Simulation summary

Compound  Symmetry  Case  Functional  Mean NN distance [Å]  Mean Se-site bond distance (CN = 3) [Å]
SnMoSe4  P-3m1  on the lattice of SnMoS4  rev-vdW-DF2  2.599  2.599